Mg3Ga (P-6m2), (11-20) surface, 7.9 Å film / DFT (PBEsol) / work function: 3.57 eV
(0001) CoPt2Al4 surface (R-3m), t_film = 13.5 Å / DFT-LDA (remark: doubtful) / work function: 4.41 eV